{"formula": "ordered Rb0.5K0.5GaF4", "sg": "I-4, no. 82", "xc": "r²SCAN", "ΔHf [eV/atom]": -3.0}
{"formula": "NpK2CsO4", "sg": "C2/m, no. 12", "xc": "r²SCAN", "mh* along b [m_e]": 4.2}
{"formula": "OsTlNaF6", "sg": "P312, no. 149", "xc": "r²SCAN shifted to the HSE06 gap", "calculated energy difference ΔE (absorption onset minus band gap) [eV]": 0.05, "optical absorption edge at 10 μm⁻¹ (direct transitions only) [eV]": 5.28, "optical absorption coefficient for vertical transitions at a wavelength of 589 nm [per μm]": 0.00, "photovoltaic efficiency limit of a 0.5 μm film from direct optical transitions [%]": 4.0}
{"formula": "Al4CuFe3", "sg": "P4/mmm, no. 123", "xc": "r²SCAN", "avg. Bader vol. (Fe) [Å^3]": 18.1, "avg. Bader vol. (Cu) [Å^3]": 17.3, "avg. Bader vol. (Al) [Å^3]": 6.9}